sX-LDA gives a sheet of C3NH5Br an electron affinity of 2.67 eV.

HSE06 predicts that the (11-20) surface of trigonal Pb2SnSTe2 [P3m1, no. 156] (4.4 Å film) has an electron affinity of 3.27 eV.

r2SCAN predicts that the (11-20) surface of KLiS [P63/mmc] (4.2 Å film) has an electron affinity of 1.17 eV.

HISS+SOC gives a (100) surface slab of AgZn2GaS4 (about 11 Å thick ({110} on the underlying tetragonal axes), with Se for the outermost S) an electron affinity of 4.11 eV.

r2SCAN gives the (010) surface of LaAuS2 [C2/m] (9.2 Å film) an electron affinity of 3.42 eV.

r2SCAN+rVV10 predicts that the (010) surface of monoclinic GaAl4As2Sb3 [Cm, no. 8] (8.4 Å film) has an electron affinity of 4.11 eV.

r2SCAN+D4 predicts that the (100) surface of orthorhombic FrAuSe [Cmcm, no. 63] (14.6 Å film) has an electron affinity of 2.17 eV.

TASK predicts that the (100) surface of tetragonal BaMg2As2 [I4/mmm, no. 139] (17.2 Å film) has an electron affinity of 2.19 eV.